Cs2TlNbSe4 [I-42m]
functional: HSE06
calculated energy gap: 2.61 eV

CdCoTc2O6 [R-3, no. 148]
functional: r2SCAN+U
density ρ: 6.62 g/cm^3
energy relative to the most stable decomposition products: 29 meV atom⁻¹

GdYCo4B4 [P4/mmm, no. 123]
functional: r2SCAN
calculated energy gap: 0.00 eV

K5As2O4(N3)3 [P1, no. 1]
functional: r2SCAN+rVV10
density ρ: 2.58 g/cm^3
energy relative to the most stable decomposition products: 125 meV atom⁻¹
crystal binding energy relative to isolated atoms: 4.04 eV atom⁻¹